First-principles data

DFT-PBEsol run on ordered Ga0.5Al0.5N (#156), +1% strain applied along the [1-100] axis finished: lowest optical phonon frequency at Γ (imaginary shown as negative) = 180.9 1/cm
EAM (force field) run on Ni2CoPd (P4/mmm) finished: lowest optical phonon frequency at Γ (imaginary shown as negative) = 110.3 1/cm
DFT-PBEsol run on O3PbTi (#221), 8 GPa finished: lowest optical phonon frequency at Γ (imaginary shown as negative) = -110.2 1/cm
PET-OMat-S (machine-learned potential) run on CdP2Zn2 (#111) finished: lowest optical phonon frequency at Γ (imaginary shown as negative) = -40.55 1/cm
SevenNet-0 (machine-learned potential) run on SnSiO4 (P21) finished: lowest optical phonon frequency at Γ (imaginary shown as negative) = 39.51 1/cm
DFT-PBE run on ordered Sr0.75Ca0.25Se (#65), (001) in-plane biaxial strain of -1.6% finished: lowest optical phonon frequency at Γ (imaginary shown as negative) = 65.76 1/cm
PET-OMat-S (machine-learned potential) run on orthorhombic Li2NiO2 finished: lowest optical phonon frequency at Γ (imaginary shown as negative) = 242.4 1/cm
PET-OMat-S (machine-learned potential) run on Ge5S2Se2Te (R-3m) finished: lowest optical phonon frequency at Γ (imaginary shown as negative) = -122.4 1/cm
MEAM (force field) run on hexagonal close-packed Mg, (10-10) in-plane biaxial strain of +3% finished: lowest optical phonon frequency at Γ (imaginary shown as negative) = 123.0 1/cm
GFN1-xTB (tight binding) run on SSeW (#160), (0001) in-plane biaxial strain of +1.5% finished: lowest optical phonon frequency at Γ (imaginary shown as negative) = 210.8 1/cm
MACE-MPA-0 (machine-learned potential) run on Al4CdCo (#51) finished: lowest optical phonon frequency at Γ (imaginary shown as negative) = 33.77 1/cm
PET-MAD-S 1.6 (machine-learned potential) run on Al2AsSb (P-4m2), +2% uniaxial strain along [110] finished: lowest optical phonon frequency at Γ (imaginary shown as negative) = 82.62 1/cm
DFT-PBE run on Cd4S5TeZn2 (#156), 2 GPa finished: lowest optical phonon frequency at Γ (imaginary shown as negative) = 23.38 1/cm
SevenNet-0 (machine-learned potential) run on AgInS4Zn2 (#121) finished: lowest optical phonon frequency at Γ (imaginary shown as negative) = 64.18 1/cm
DFT-r2SCAN run on ordered In0.75Ga0.25P (#38) finished: lowest optical phonon frequency at Γ (imaginary shown as negative) = 55.61 1/cm
DFT-r2SCAN run on Al2As3Ga2Sb (#6), keeping the Ga2Al2P3Sb lattice finished: lowest optical phonon frequency at Γ (imaginary shown as negative) = 54.31 1/cm
MACE-MPA-0 (machine-learned potential) run on Ru, (11-20) in-plane biaxial strain of -3.6% finished: lowest optical phonon frequency at Γ (imaginary shown as negative) = 205.5 1/cm
DFT-r2SCAN run on Cu2O (Pn-3m), +4.5% biaxial strain in the (001) plane (remark: doubtful) finished: lowest optical phonon frequency at Γ (imaginary shown as negative) = 59.01 1/cm
PET-MAD-S 1.6 (machine-learned potential) run on LaYPt4Ga4 (P4mm) finished: lowest optical phonon frequency at Γ (imaginary shown as negative) = 37.65 1/cm
revPBE+D3(BJ) run on wurtzite BeO, (10-10) in-plane biaxial strain of +1.6% (remark: doubtful) finished: lowest optical phonon frequency at Γ (imaginary shown as negative) = 251.5 1/cm
PW91 run on fluorite-type CoSi2 (#225) finished: lowest optical phonon frequency at Γ (imaginary shown as negative) = 320.2 1/cm
PET-MAD-S 1.6 (machine-learned potential) run on Rb2Te (Fm-3m), on the lattice of Rb2Se finished: lowest optical phonon frequency at Γ (imaginary shown as negative) = 92.12 1/cm
SevenNet-0 (machine-learned potential) run on Ni2PdPt (#25) finished: lowest optical phonon frequency at Γ (imaginary shown as negative) = 79.50 1/cm
Tersoff (force field) run on ordered Si0.5Ge0.5 (#119), (001) in-plane biaxial strain of -2.4% finished: lowest optical phonon frequency at Γ (imaginary shown as negative) = 146.8 1/cm
DFT-PBE run on As2In3P (#44) finished: lowest optical phonon frequency at Γ (imaginary shown as negative) = 52.22 1/cm
GFN1-xTB (tight binding) run on Al3As5Ga3P (#156) finished: lowest optical phonon frequency at Γ (imaginary shown as negative) = 32.31 1/cm
vdW-DF-cx run on AsRbSe2Sr3 (#123) finished: lowest optical phonon frequency at Γ (imaginary shown as negative) = 25.27 1/cm
MACE-MPA-0 (machine-learned potential) run on ordered Ga0.5Al0.5P (#160) finished: lowest optical phonon frequency at Γ (imaginary shown as negative) = 93.87 1/cm
DFT (LDA) run on SSeTe2Zn4 (#111) finished: lowest optical phonon frequency at Γ (imaginary shown as negative) = 50.76 1/cm
PET-OMat-S (machine-learned potential) run on Ge4Ni3Pt (#6) finished: lowest optical phonon frequency at Γ (imaginary shown as negative) = 79.29 1/cm
DFT-PBE run on NbTe2, atomically thin sheet finished: lowest optical phonon frequency at Γ (imaginary shown as negative) = 90.48 1/cm
DFT-PBE run on NaAsSSe (R3m) finished: lowest optical phonon frequency at Γ (imaginary shown as negative) = 47.16 1/cm